{"formula": "ScPt on ZnTe(001)", "xc": "r2SCAN", "interface energy E_int [J/m^2]": 0.32}
{"formula": "YGa2 on Ge(110)", "xc": "r2SCAN", "interface energy E_int [J/m^2]": 0.32}
{"formula": "crystalline Ti3Ir on amorphous HfSiO4", "xc": "r2SCAN", "remark": "a learned potential made the glass", "work function Φ of the detached electrode [eV]": 3.781, "work of separation with slabs frozen at the interface geometry [J/m^2]": 3.754}
{"formula": "OsW gate electrode on a-ZrO2", "xc": "r2SCAN with HSE06 band edges", "remark": "a learned potential made the glass; doubtful", "Schottky barrier to the valence band [eV]": 3.65}
{"formula": "VB2 on GaN(000-1)", "xc": "r2SCAN with HSE06 band edges", "remark": "this method failed its lab check", "Schottky barrier to the conduction band [eV]": 0.77, "Schottky barrier to the valence band [eV]": 2.39}
{"formula": "Ni(111) on CaO(001) (rock salt structure)", "xc": "r2SCAN+rVV10", "interfacial spacing d [Å]": 2.45}
{"formula": "AlTi4N3 (0001) contact on Ge2ON2 (100)", "xc": "r2SCAN+rVV10 with HSE06 band edges", "remark": "this method failed a lab check: a barrier's change between two metals on one substrate", "Schottky barrier to the conduction band [eV]": 1.34, "Schottky barrier to the valence band [eV]": 3.12}
{"formula": "W2C (101)/Ca (111) stack", "xc": "r2SCAN+rVV10", "work of separation [J/m^2]": 2.65, "shortest nearest-neighbour distance across the interface [Å]": 2.48, "interfacial contact potential [eV]": 1.15}
{"formula": "film of TaNi2Ga on O-terminated diamond (001)", "xc": "r2SCAN", "interface energy E_int [J/m^2]": -1.63}
{"formula": "a-Tb0.7La0.3O1.5/GaN", "xc": "r2SCAN with hybrid band edges", "remark": "a learned potential made the glass; 4f levels left out", "valence band offset (VBO, hole barrier) [eV]": 0.393}
{"formula": "BaTe2 (101)/MgB7 (001) junction", "xc": "r2SCAN+rVV10 with HSE06 band edges", "valence band offset of BaTe2 with respect to MgB7 [eV]": 0.72, "conduction band offset of BaTe2 with respect to MgB7 [eV]": -0.35}
{"formula": "Ge0.75Si0.25/Ge0.25Si0.75 interface, strained to Ge0.75Si0.25 (110)", "xc": "HSE06 + SOC", "conduction band offset of Ge0.25Si0.75 with respect to Ge0.75Si0.25 [eV]": -0.326, "valence band offset of Ge0.75Si0.25 with respect to Ge0.25Si0.75 [eV]": 0.301, "theoretical band gap E_g of Ge0.75Si0.25 [eV]": 0.943, "theoretical band gap E_g of Ge0.25Si0.75 [eV]": 0.917}
{"formula": "LaGe on SiGe(110)", "xc": "r2SCAN", "interface energy E_int [J/m^2]": 0.56}
{"formula": "Pmn21 AgCu2PS4(010) on P21/c La2SiO5(10-1)", "xc": "r2SCAN+rVV10", "work of separation [J/m^2]": 0.46, "shortest nearest-neighbour distance across the interface [Å]": 1.99, "interfacial dipole shift [eV]": 0.46}
{"formula": "Hf5Si3 on GaN(10-10)", "xc": "r2SCAN", "interface energy E_int [J/m^2]": 0.96}
{"formula": "film of PdGe on Si (111)", "xc": "r2SCAN with HSE06 band edges", "Schottky barrier to the conduction band [eV]": 0.62, "Schottky barrier to the valence band [eV]": 0.50}
{"formula": "Sc2O3 (100)/Ba3In2O6 (001) stack", "xc": "r2SCAN+rVV10", "work of separation [J/m^2]": 1.43, "shortest nearest-neighbour distance across the interface [Å]": 1.99, "interfacial dipole shift [eV]": 1.03}
{"formula": "Al0.75Ga0.25As/Ge on GaAs(110)", "xc": "HSE06 + SOC", "remark": "this method failed a lab check: barrier for electrons", "conduction band offset of Ge with respect to Al0.75Ga0.25As [eV]": -0.152}
{"formula": "film of TaV2 on ZnTe (001)", "xc": "r2SCAN with HSE06 band edges", "remark": "this method failed its lab check", "Schottky barrier to the conduction band [eV]": 1.59, "Schottky barrier to the valence band [eV]": 0.37}
{"formula": "Pd (001)/corundum-structured Al2O3 (11−20) interface", "xc": "r2SCAN+rVV10", "remark": "this method failed a lab check: a work of adhesion's change between two substrates", "work of separation [J/m^2]": 1.38, "work of adhesion W_ad (at most 2γ_metal) [J/m^2]": 1.38, "angle of contact [deg]": 110, "experiment": "Pd on Al2O3: work of adhesion = 0.477 J/m² (polycrystal, liquid metal)"}
{"formula": "WSeS/SnS2 heterobilayer", "xc": "r2SCAN+rVV10 with HSE06 band edges", "remark": "this method failed a lab check: barrier for holes", "valence band offset of SnS2 with respect to WSeS [eV]": -1.459}
{"formula": "film of MoIr3 on AlN (0001)", "xc": "r2SCAN", "interface energy E_int [J/m^2]": 2.59}
{"formula": "film of Bi on Cd2SeTe (110)", "xc": "r2SCAN with HSE06 band edges", "remark": "this method failed a lab check: a barrier's change between two contacts on one III–V crystal; this method failed a lab check: a barrier's change between two nitrides or other such compounds on Si or Ge", "Schottky barrier to the conduction band [eV]": -0.03, "Schottky barrier to the valence band [eV]": 1.13}
{"formula": "amorphous SiO2/largely crystalline HfO2 with a layer of Nd oxide", "xc": "r2SCAN", "remark": "a learned potential made the glass", "Vth change [V]": -0.508, "thickness increment Δt [Å]": 2.702, "energy relative to the crystalline oxide, normalised per cation [eV]": -0.358}